Calculated properties

CCSD(T)//ωB97X-D3(BJ) run on gas-phase dissociative ionization e⁻ + MoMe6 → MoMe5⁺ (rearranged) + CH3 + 2 e⁻ (remark: not checked against measurements; a large triples correction) finished: 0 K thermochemical threshold energy = 7.79 eV
B2GP-PLYP-D3(BJ)//ωB97X-D3(BJ) run on gas-phase dissociative ionization e⁻ + VCp(OH) → VCp⁺ + OH + 2 e⁻ (remark: not checked against measurements) finished: 0 K thermochemical threshold energy = 11.06 eV
B2GP-PLYP-D3(BJ)//ωB97X-D3(BJ) run on gas-phase dissociative electron attachment e⁻ + SbCl2(OiPr) → SbCl2⁻ + OiPr (remark: not checked against measurements; a ground state's spin is unsure) finished: 0 K thermochemical threshold energy = 1.45 eV
PBE0-D3(BJ)//ωB97X-D3(BJ) run on the gas-phase dissociative electron attachment e⁻ + YCp2Br → YCp2⁻ + Br (remark: not checked against measurements) finished: 0 K thermochemical threshold energy = 4.49 eV
r2SCAN-D4//ωB97X-D3(BJ) run on gas-phase dissociative electron attachment e⁻ + AsMe2(tBu) → AsMe(tBu)⁻ + CH3 (remark: not checked against measurements) finished: 0 K thermochemical threshold energy = 1.74 eV
r2SCAN-D4//ωB97X-D3(BJ) run on the gas-phase dissociative ionization e⁻ + TeCl(OSiMe3) → TeCl + OSiMe3⁺ (rearranged) + 2 e⁻ (remark: not checked against measurements) finished: 0 K thermochemical threshold energy = 8.82 eV
PBE0-D3(BJ)//ωB97X-D3(BJ) run on gas-phase dissociative electron attachment e⁻ + YCp2(SiH3) → YCp2 + SiH3⁻ (remark: not checked against measurements) finished: 0 K thermochemical threshold energy = 1.46 eV
PBE0-D3(BJ)//ωB97X-D3(BJ) run on gas-phase dissociative ionization e⁻ + P(NEt2)2(OH) → P(NEt2)2 + OH⁺ + 2 e⁻ (remark: not checked against measurements) finished: 0 K thermochemical threshold energy = 16.92 eV
CCSD(T)//ωB97X-D3(BJ) run on gas-phase electron-impact dissociative ionization of BCl3·py to BCl3⁺ + neutral pyridine, with 2 electrons outgoing, py: pyridine (remark: not checked against measurements) finished: 0 K thermochemical threshold energy = 12.72 eV
ωB97M-V//ωB97X-D3(BJ) run on the gas-phase dissociative ionization e⁻ + IrCp(CO)(thf) → IrCp(CO) + THF⁺ + 2 e⁻, thf: tetrahydrofuran (remark: not checked against measurements; a ground state's spin is unsure) finished: 0 K thermochemical threshold energy = 10.38 eV
ωB97M-V//ωB97X-D3(BJ) run on gas-phase dissociative ionization e⁻ + Hf(NiPr2)(OMe)3 → Hf(OMe)3 + NiPr2⁺ (rearranged) + 2 e⁻ (remark: not checked against measurements) finished: 0 K thermochemical threshold energy = 8.62 eV
CCSD(T)//ωB97X-D3(BJ) run on gas-phase ion-pair formation e⁻ + AgCl(PMe3) → AgCl⁻ + PMe3⁺ + e⁻ (remark: not checked against measurements) finished: 0 K thermochemical threshold energy = 8.23 eV
PBE0-D3(BJ)//ωB97X-D3(BJ) run on gas-phase dissociative electron attachment e⁻ + FeCpMe(CO)2 → FeMe(CO)2⁻ + Cp (remark: not checked against measurements; the double hybrid and the other functionals disagree) finished: 0 K thermochemical threshold energy = 1.71 eV
B2GP-PLYP-D3(BJ)//ωB97X-D3(BJ) run on gas-phase dissociative electron attachment e⁻ + NiH(iPr-amd) → Ni(iPr-amd) + H⁻, iPr-amd: N,N'-diisopropylacetamidinato (remark: not checked against measurements) finished: 0 K thermochemical threshold energy = 1.54 eV
ωB97M-V//ωB97X-D3(BJ) run on gas-phase dissociative ionization e⁻ + MgCp(iPr) → MgCp⁺ + iPr + 2 e⁻ (remark: not checked against measurements) finished: 0 K thermochemical threshold energy = 8.74 eV
CCSD(T)//ωB97X-D3(BJ) run on the gas-phase dissociative ionization e⁻ + V(NMe2) → V + NMe2⁺ (rearranged) + 2 e⁻ (remark: not checked against measurements; a ground state's spin is unsure) finished: 0 K thermochemical threshold energy = 8.72 eV
PBE0-D3(BJ)//ωB97X-D3(BJ) run on gas-phase dissociative electron attachment e⁻ + IrCp(CO)(thf) → Ir(CO)(thf) + Cp⁻, thf: tetrahydrofuran (remark: not checked against measurements) finished: 0 K thermochemical threshold energy = 1.12 eV
r2SCAN-D4//ωB97X-D3(BJ) run on gas-phase dissociative ionization e⁻ + MnEt(CO)4 → MnEt(CO)3⁺ (rearranged) + CO + 2 e⁻ (remark: not checked against measurements; a ground state's spin is unsure) finished: 0 K thermochemical threshold energy = 10.12 eV
r2SCAN-D4//ωB97X-D3(BJ) run on gas-phase dissociative ionization e⁻ + Ga(OH)(Me-amd)2 → Ga(Me-amd)2 + OH⁺ + 2 e⁻, Me-amd: N,N'-dimethylacetamidinato (remark: not checked against measurements) finished: 0 K thermochemical threshold energy = 17.42 eV